Simulation summary

ordered Mg₀.₅Cd₀.₅Te₀.₂₅Se₀.₇₅ (space group C2), Naᵢ by r2SCAN+rVV10 → relaxation volume Ω_rel of an interstitial sodium atom 19.1 Å³, Δμ_tot of the cell upon incorporation of a single Na atom 0.00 μB
NiAs-type BaO by hybrid DFT (HSE06) → net spin moment 0.00 μ_B/atom
AlHf₂Si₂ (space group P4/mbm), (310) face by DFT (r2SCAN) → work function Φ 3.91 eV
chalcophanite (ZnMn₃O₇·3H₂O), (0001) face by r2SCAN+U+rVV10 → electron affinity E_ea calculated with a semilocal XC functional 3.74 eV, depth of the valence band maximum below the vacuum level in semilocal DFT 6.05 eV
Be₂MgN₂ (space group P-3m1) by hybrid DFT (HSE06) → calculated bandgap 5.41 eV
Ruddlesden-Popper ZrBa₂O₄ (space group I4/mmm), Cᵢ by DFT (r2SCAN) → Δμ_tot of the cell upon incorporation of a single C atom 2 μB
Nb₄HfSb₄ (space group I4/m), (210) face by DFT (PBEsol) → specific surface energy 1.22 J/m2
Ag₂GeS₃ (space group Cmc2₁), (310) face, slab: large by the study of adsorption in HSE06 (starting from r2SCAN+rVV10's structures) → hybrid-DFT (HSE06) adsorption energy for *H 0.63 eV
CsSbI₄ (space group C2/c) by r2SCAN+rVV10 → calculated density 4.46 g/cm^3, energy relative to competing phases 59 meV per atom, cohesive energy 2.39 eV per atom
gamma-Ti₃O₅ (space group C2/c) by DFT (r2SCAN) → elongation of the equilibrium crystal habit 1.08, largest {hkl} Wulff area fraction 24 %, average surface energy γ_avg of the Wulff particle 1.255 J/m2, ΔE_f (5 nm particle) -3.119 eV per atom, sphericity Ψ of the equilibrium particle shape 0.94
Ga2Te3 (space group Cc), neutral Ga vacancy, Ga-rich by DFT (r2SCAN) → formation energy E_f 2.00 eV
GaBiSe₃ (space group Ama2) by HSE06+D3 → ΔE_f -0.51 eV per atom
pyrite IrO₂ by DFT (r2SCAN) → bulk elastic modulus 321 GPa
Ni₅PrB₂ (space group Immm), (103) face by DFT (r2SCAN) (remark: on (103), next to Ni and Pr) → final-state energy for CH₄ dissociation onto adjacent sites (r2SCAN) -0.29 eV
Hf5BN4 (space group I4/m), dilute Mo solute by DFT (r2SCAN) → solution energy of Mo 2.15 eV, Mo solution enthalpy at saturation 2.30 eV, volume change per Mo solute atom -3.7 Å³
CdAg₂SiS₄ (space group I-42m) by r2SCAN+rVV10 → bulk elastic modulus 68 GPa